optB88-vdW//rev-vdW-DF2 predicts that the surface step AlH(N(CH3)2)* → AlH* + N(CH3)2* on the Al/Ni-terminated NiAl(110) surface (remark: this method puts whole depositions too far uphill) has a Δ_rE for separately adsorbed species of 0.79 eV.
PBE0-D3(BJ) on r2SCAN+rVV10 geometries predicts that the reaction Si-O + H2 → Si-H + H-O of one molecule with one Si-O bond in a-SiOC (9 at.% C, H-free, Si42C10O64 supercell) (site selected as typical, Si–O distance 1.61 Å, first shell of 4 O for the attacked Si and 2 Si for the leaving O, Si–O–Si = 121°) (remark: the same calculation in r2SCAN+rVV10 missed its lab check on reaction energies; the glass is a bond-switching model; the attacked bond doesn't fully break) has a reaction energy relative to the gas-phase molecule and the pristine glass (negative = exothermic) of 1.49 eV.
RPBE//rev-vdW-DF2 predicts that MoO2(NH3)Cl2* decomposition to MoO2(NH2)Cl2* + H* over Mo/N-terminated β-Mo2N(001) (remark: this method puts whole depositions too far uphill) has a Δ_rE for separately adsorbed species of 0.39 eV.
ωB97M-V//r2SCAN+rVV10 gives the reaction AcOH → OAc* + H* (by O-H scission, opening one of the surface's Si-Si bonds; AcOH = acetic acid) on Si(100)-(2×1), with one H on each dimer atom (1.18 nm² cell) (remark: not checked against measurements) a final-state energy with products adsorbed, relative to reactants at infinite separation of -0.91 eV.
RPBE//rev-vdW-DF2 predicts that the elementary step *CuO(Me-amd) → *CuO + *Me-amd on Cu(111) (Me-amd: N,N'-dimethylacetamidinate) (remark: this method puts whole depositions too far uphill) has a Δ_rE for separately adsorbed species of 0.68 eV.
r2SCAN+rVV10//rev-vdW-DF2 predicts that the surface step CH3NC(CH3)NCH2* + O* → CH3NC(CH3)NCH* + OH* on the (10-15) face of ruthenium (remark: not checked against measurements) has a Δ_rE for separately adsorbed species of 0.34 eV.
rev-vdW-DF2 predicts that SiHBr3* dissociation to SiHBr2* + Br* over the hexagonal MoSi2(10-11) surface with Si termination (remark: not checked against measurements; the surface itself rearranges) has a Δ_rE for separately adsorbed species of -1.16 eV.
rev-vdW-DF2//r2SCAN+rVV10 predicts that the reaction O-H* + Ru(EtCp)2 → O-Ru(EtCp)* + EtCpH (Ru(EtCp)2 = bis(ethylcyclopentadienyl)ruthenium) on OH-functionalized 4H-SiC(0001) with one group on each top-layer Si atom (0.98 nm² surface unit cell) (remark: not checked against measurements; on the hexagonally stacked one of this polytype's two terraces) has a reaction energy from the separated reactants to the separated products of 1.56 eV.